DFT results

AlO6TeY (space group P312)
functional: a learned potential, quasi-harmonic to first order, on a structure that the potential relaxed and DFT didn't
direction-averaged linear CTE at room temperature (MLIP): 4.3 ppm/K
mean linear thermal expansion coefficient from 300 to 1000 K predicted by a machine-learning potential: 5.7 ppm/K
thermodynamic Grüneisen parameter at room temperature computed with a machine-learned interatomic potential: 0.87
(∂P/∂T)_V at room temperature from a machine-learned interatomic potential: 2.12 MPa/K
axial thermal expansivity along a at room temperature using a machine-learned force field: 4.3 ppm/K
linear thermal expansion coefficient along the b axis at room temperature from a machine-learned potential: 4.3 ppm/K

Mo2Si2O7 (space group C2/m)
functional: a learned potential, quasi-harmonic to first order, on a structure that the potential relaxed and DFT didn't
direction-averaged linear CTE at room temperature (MLIP): 2.1 ppm/K
mean linear thermal expansion coefficient from 300 to 1000 K predicted by a machine-learning potential: 3.3 ppm/K
thermodynamic Grüneisen parameter at room temperature computed with a machine-learned interatomic potential: 0.48
(∂P/∂T)_V at room temperature from a machine-learned interatomic potential: 1.13 MPa/K